rev-vdW-DF2 gives CC(O)CHCO adsorbed on Rh(100) a minimum adsorbate–surface C–Rh distance of 1.98 angstrom, a minimum adsorbate–surface O–Rh distance of 2.12 angstrom, a longest intra-adsorbate C-C bond length of 1.51 angstrom, a longest C–O bond in the adsorbed species of 1.33 angstrom and an intramolecular C–H bond length of the adsorbed species of 1.09 angstrom.